First-principles data

An O atom (bonded to 1 In and 2 Ga; 2.77 Å from the defect) at an O vacancy holding one H (charge -1; as H on metal; the missing O was bonded to 1 In and 2 Ga; nearest metals Ga at 2.0 Å, Ga at 2.2 Å, In at 2.3 Å, In at 2.8 Å and In at 3.5 Å) in amorphous In-Ga oxide (In:Ga = 1:1) was studied in LAK on r2SCAN geometries (remark: such values missed their lab check; a learned potential made the glass; metals trap two of the electrons, and in HSE06 such forms are almost never as stable as charge +1; includes a lasting rearrangement of the glass), where its quadrupole coupling C_Q of ¹⁷O equals -4.95 MHz.
the reaction Ir(C2H4)2(Cp)* → Ir(C2H4)(Cp)* + C2H4* on Ir(211) precovered with 7.7 NH per nm² (1.82 nm² cell) was studied in optB88-vdW//rev-vdW-DF2 (remark: the same calculation in rev-vdW-DF2 missed its lab check on clean surfaces' barriers; an adsorbate's ring lies on the surface, and has nearly left its metal; the barrier may be too high, as the path starts above the reactants' lowest state; DFT didn't follow the whole path), where its activation barrier from the adsorbed reactant equals 0.24 eV.
Within LAK on r2SCAN geometries, an O atom (bonded to 1 In and 3 Zn; 2.90 Å from the defect) at an O vacancy with one H 4.2 Å away (charge -1; as H on metal; the missing O was bonded to 2 In and 2 Zn; the metals nearest to the vacant site are In at 1.6 Å, Zn at 2.0 Å, Zn at 2.5 Å, In at 3.1 Å and Zn at 3.3 Å) in amorphous InZnO_x (In/Zn = 1/2) (remark: such values missed their lab check; a learned potential made the glass; it may ionize in a larger cell; metals trap two of the electrons, and in HSE06 such forms are almost never as stable as charge +1) is found to have a quadrupole coupling C_Q of ¹⁷O of 3.50 MHz.
Within RPBE on r2SCAN geometries, the recoil ejection of HfCl from the surface of rearranged form of bare monoclinic HfO2(001), then modified (added HCl: 5.7 per nm²) (kick along the outward normal to the group HfCl as a whole, which has 5 Hf-O and 1 Hf-Cl bonds to the surface and whose Hf lies 2.21 Å below the highest atom, 1.06 nm² cell at 0 K) (remark: not checked against measurements) is found to have a frozen-atom removal energy (to take neutral HfCl far away with every atom frozen) of 17.54 eV.
Within PBEsol, the {100}-microfaceted close-packed step (A step) on the (111) surface of cobalt (Fm-3m, #225) (unreconstructed, one layer high, from the vicinal (112) surface with terraces 5.7 Å wide, for the Co atom with 7 neighbours within 2.94 Å) is found to have an outward displacement from the bulk site (normal to the vicinal surface) of -0.10 Å, a mean change in its bond lengths from the bulk of -1.9 %, a centre of its occupied d states (relative to the Fermi level) of -2.02 eV and an atomic magnetic moment of 1.82 μB.
Within ωB97M-V/SMD//B3LYP-D4 with 12 explicit outer waters, the complexation of [Ba(H2O)9]²⁺ by C10H12N2O8⁴⁻ in aqueous solution, forming [Ba(C10H12N2O8)(H2O)2]²⁻ and releasing 7 H2O (ligand, in any protonation state: ethylenediaminetetraacetate) (remark: this method missed its lab check; the method's mean absolute error on like measurements is 2.5 log units) is found to have a log10 of the binding constant at 25 °C of 17.2 and a standard Gibbs energy of reaction at 25 °C of -98.3 kJ/mol.
Within r2SCAN on r2SCAN+rVV10 geometries, a surface O atom (bonded to Ga and In; 2.8 Å below the adsorbate-free surface's top heavy atom) beside the adsorbed product of the step O-H* + O-AlMe(OiPr)* → (O)2Al(OiPr)* + CH4 (earlier: AlMe2(OiPr) monomer binds at O-H and loses Me as CH4) on a-InGaZnO4 (6.9 OH/nm²) (coverage 0.86 per nm²) (remark: one small patch, and a learned potential made the glass; the surface is metastable, as it has a lower form; the product may have lower forms) is found to have a Bader charge of O (ground state) of -1.24 e and a Bader charge of O (with the core hole, counting its charge) of -0.78 e.
An In atom (bonded to 6 O at 2.07 to 2.29 Å) in amorphous InGaO_x (In/Ga = 1/5) (defect-free, quenched sample 8) was studied in LAK on r2SCAN geometries (remark: such values missed their lab check, which had only other elements; a learned potential made the glass), where its quadrupole coupling C_Q of ¹¹⁵In equals -256 MHz.
an Pt atom inserted into amorphous Si2N2O (Fermi level at mid-gap) was studied in r2SCAN (remark: not checked against measurements; a learned potential made the glass; the guest binds to a flaw of the glass in some cells), where its most stable charge state equals 0.00 e.
heavily Zn-doped Si3Ge (P-4m2) with 2.08% substitution on the Si sublattice (7.5×10²⁰ cm⁻³) (ordered alloy, periodic array of neutral dopants, site beside 2 Si and 2 Ge, at the undoped r2SCAN lattice, site symmetry mm2, no spin-orbit coupling) was studied in r2SCAN (remark: the same calculation in HSE06 missed its lab check; another form is close in energy, and other methods may prefer it), where its calculated change in the band gap on doping (between the host-like band edges) equals -0.156 eV.
Within ωB97M-V/SMD//B3LYP-D4, the second transition state (TS2) of Si–Ge bond oxidation by the ClO⁻ anion in water, SiH(GeH3)2–GeH3 SiGe model cluster (3 further explicit waters, etchant at 1 mol/L, multistep oxidation; at this point: Ge-O forms, Si-Ge breaks and O-Cl breaks) is found to have a Si-Ge Wiberg bond order (bond to the leaving group) of 0.79, an intrinsic atomic orbital charge on the central Si of 0.48 e and an intrinsic atomic orbital charge on the leaving Ge of 0.18 e.
An O atom (in C6H5CoO; bonded to C) of the adsorbed product of the step CoCp(CO)2 → Co(C5H5)(CO)* + CO* on clean Pd(111) (coverage 0.95 per nm²) was studied in r2SCAN+rVV10 (remark: may be in another magnetic state; the product may have lower forms), where its bond length O-C equals 1.18 Å and its height above the adsorbate-free surface's top heavy atom equals 2.6 Å.